Calculated properties

With transition-state theory on optB88-vdW//r2SCAN+rVV10, we obtain for tricarbonyl(2,3-dimethylbutadiene)ruthenium adsorbed on a full inhibitor layer of trimethoxy(propyl)silane (bound by Si(nPr)(OMe)3 + H* → SiC5H13O2* + CH4O; 2.8 per nm²) on OH-terminated amorphous SiO2 (4.1 OH nm⁻²) (1.45 nm² cell) (remark: not checked against measurements; one patch of a glass that a learned potential made; the slab has a lower form; with estimated vibrations) a log10 of the rate constant of molecular desorption in s⁻¹ (150 °C) of 10.5, a log10 of the rate constant of molecular desorption in s⁻¹ (250 °C) of 12.0 and a log10 of the rate constant of molecular desorption in s⁻¹ (350 °C) of 13.0.
Calculations on MoO2Cl2 adsorbed on a full inhibitor layer of trichloro(propyl)silane (bound by Si(nPr)Cl3 + H* → SiC3H7Cl2* + HCl; 2.6 per nm²) on amorphous Si3N4 with 4.3 NH2 and 4.3 NH per nm² (1.16 nm² cell) with transition-state theory on HSE06-D3(BJ)//r2SCAN+rVV10 (remark: not checked against measurements; one patch of a glass that a learned potential made; the slab has a lower form; with estimated vibrations) yield a log10 of the rate constant of molecular desorption in s⁻¹ (250 °C) of 11.5 and a log10 of the rate constant of molecular desorption in s⁻¹ (400 °C) of 12.6.